DFT results

Crystal & Symmetry & Case & Method & Remark & Result \\
\hline
beta-Si3N4 & P63/m & Mg on Si's site, charge -1, spin 1/2, about Cs symmetry, nucleus: N with 2 Si at 1.74 Å and 1 Mg at 2.01 Å, with the most spin & HSE06 & - & isotropic hyperfine parameter A_iso of ¹⁴N 23.6 MHz; b(¹⁴N) in A∥ = a + 2b 35.9 MHz; quadrupolar coupling constant CQ for nitrogen-14 4.95 MHz; ηQ 0.72; Voronoi spin population of the atom 0.741 electrons; Ns↑ − Ns↓ in the atom's PAW sphere 0.018 electrons \\
Si2N2O & Cmc21 & vacancy of N, charge 0, spin 1/2, about C1 symmetry, nucleus: N with 3 Si at 1.71 to 1.73 Å, 1.72 Å from the atom with the most spin & HSE06 & a lower, rearranged state exists; the state is in doubt & isotropic hyperfine parameter A_iso of ¹⁴N 18.2 MHz; b(¹⁴N) in A∥ = a + 2b 1.85 MHz; quadrupolar coupling constant CQ for nitrogen-14 -2.05 MHz; ηQ 0.19; Voronoi spin population of the atom 0.037 electrons; Ns↑ − Ns↓ in the atom's PAW sphere 0.006 electrons \\
wurtzite GaN & #186 & N-on-Ga antisite (N(Ga)), charge +3, spin 1/2, about Cs symmetry, nucleus: N with 3 N at 1.30 to 1.39 Å, part of the defect, 2.92 Å from the atom with the most spin & DD-PBE0 on HSE06 geometries & - & isotropic hyperfine parameter A_iso of ¹⁴N 1.55 MHz; b(¹⁴N) in A∥ = a + 2b 0.59 MHz; quadrupolar coupling constant CQ for nitrogen-14 -0.60 MHz; Voronoi spin population of the atom 0.011 electrons \\
w-AlN & - & pair made of a C substitutional on N and a N monovacancy (C(N)–V(N)), charge -1, spin 1/2, about Cs symmetry, nucleus: N with 4 Al at 1.87 to 1.90 Å, 1.9 Å from the atom with the most spin, mean of 2 alike & PBEsol on HSE06 geometries & - & isotropic hyperfine parameter A_iso of ¹⁴N 14.3 MHz; b(¹⁴N) in A∥ = a + 2b 1.42 MHz; quadrupolar coupling constant CQ for nitrogen-14 -0.14 MHz; Voronoi spin population of the atom 0.034 electrons \\